reaction Ru(acac)2(CO)2* + H* → Ru(acac)(CO)2* + Hacac* on Ru(10-11), Hacac: acetylacetone (enol), acac: acetylacetonate / harmonic transition-state theory on optB88-vdW//rev-vdW-DF2 (remark: the same calculation in rev-vdW-DF2 missed its lab check on barriers; the path may rise further; the barrier may be far too high, as the path may not begin at the reactant's lowest pose; only an estimate, as no saddle converged) / log10 of the forward rate constant in s⁻¹ (200 °C, per site at unit coverages): -3.6 / log10 of the forward rate constant in s⁻¹ (300 °C, per site at unit coverages): -0.5 / log10 of the forward rate constant in s⁻¹ (400 °C, per site at unit coverages): 1.7 / log10 of the backward rate constant in s⁻¹ (300 °C, per site at unit coverages): -3.9